Calculations on an iron atom occupying a gallium lattice site paired with a phosphorus atom occupying a nitrogen lattice site in alpha-gallium nitride (charge +1, C3v symmetry, local vibrational mode: the highest of 2, mainly a stretch of Fe-P, in a phonon gap) with HSE06 at r2SCAN's lattice (remark: its lab check passed, but had no case like this) yield a wave number within the harmonic approximation of 403 cm-1. Calculations on the band of the scissor of NH2 bonded to Si (3 modes per cell) at the reacting site before the step N-H* + Hf(OMe)4 → N-Hf(OMe)3* + MeOH on (0001) surface of β-Si3N4 bearing 6.0 NH2 and 6.0 NH per square nanometer (computational cell 1.5 nm² in area) with rev-vdW-DF2 (remark: such values missed their lab check in r2SCAN+rVV10) yield an intensity-weighted band centre (harmonic) of 1481 cm-1.